GGA-PBEsol run on CaFeO6Si2 (space group C2/c) finished: distance from oxygen to the closest atom in its first coordination shell = 1.599 Å, longest O–neighbour distance in the first coordination sphere = 1.693 Å